First-principles data

r²SCAN run on hexagonal germanium(IV) oxide, migration of the Br interstitial, path: the lowest for long-range travel along one line, charge -1 (remark: a rival form or path lies close; not checked against measurements) finished: Em(ΔV/V0 = -1.5%, hydrostatic strain) = 0.238 eV, Em(ΔV/V0 = +1.5%, hydrostatic strain) = 0.164 eV, hopping barrier for (001) biaxial strain of -2% = 0.315 eV, hopping barrier for (001) biaxial strain of +2% = 0.109 eV, migration energy at -1% strain under uniaxial stress along [100], most favorable orientation = 0.216 eV, migration energy at +1% strain under uniaxial stress along [100], most favorable orientation = 0.171 eV
r²SCAN run on GaP (gallium monophosphide), migration of the Se_P–V_P pair, path: the lowest for long-range travel, charge -2 (remark: a rival form or path lies close; not checked against measurements) finished: Em(ΔV/V0 = -1.5%, hydrostatic strain) = 3.050 eV, Em(ΔV/V0 = +1.5%, hydrostatic strain) = 3.092 eV, activation energy for migration in the most favorable orientation, (001) biaxial strain of +2% = 3.071 eV, migration energy at -1% strain under uniaxial stress along [110], most favorable orientation = 3.003 eV, migration energy at +1% strain under uniaxial stress along [110], most favorable orientation = 3.016 eV
r²SCAN run on θ-Al2O3 in C2/m, Pd migration by the interstitial mechanism, path: the lowest for long-range travel along one line, charge 0 (remark: not checked against measurements) finished: Em(ΔV/V0 = -1.5%, hydrostatic strain) = 0.260 eV, Em(ΔV/V0 = +1.5%, hydrostatic strain) = 0.308 eV, hopping barrier for (001) biaxial strain of -2% = 0.264 eV, hopping barrier for (001) biaxial strain of +2% = 0.315 eV, migration barrier Em, uniaxially stressed along [100] to -1% strain = 0.290 eV, migration barrier Em, uniaxially stressed along [100] to +1% strain = 0.282 eV
r²SCAN run on c-boron nitride, migration of the Hf interstitial, path: the lowest for long-range travel, charge +2 (remark: not checked against measurements) finished: Em(ΔV/V0 = -1.5%, hydrostatic strain) = 3.843 eV, Em(ΔV/V0 = +1.5%, hydrostatic strain) = 3.906 eV, activation energy for migration in the most favorable orientation, (001) biaxial strain of -2% = 4.344 eV, activation energy for migration in the most favorable orientation, (001) biaxial strain of +2% = 4.059 eV, migration energy at -1% strain under uniaxial stress along [110], most favorable orientation = 4.016 eV, migration energy at +1% strain under uniaxial stress along [110], most favorable orientation = 3.826 eV